W(001)/orthorhombic Hf$_{0.5}$Zr$_{0.5}$O$_2$/W(001) stack, Zr atom (bonded to 6 O at 2.07 to 2.53 Å and 1 H at 2.31 Å; bonded to the added H; 2.5 Å into the orthorhombic Hf0.5Zr0.5O2 from the electrode's outer plane that the polarization points away from) at interstitial H (1.5 Å into the orthorhombic Hf0.5Zr0.5O2 from the electrode's outer plane that the polarization points away from) in a stack / r2SCAN ΔSCF (remark: atoms' shifts narrowly missed their lab check; one small model of the interface; without the defect, a final state screened by an electron from the metal, up to 1 eV under the poorly screened one; a final state screened by an electron from the metal, up to 1 eV under the poorly screened one) / Zr 3d BE shift vs. the same atom without the defect 0.24 eV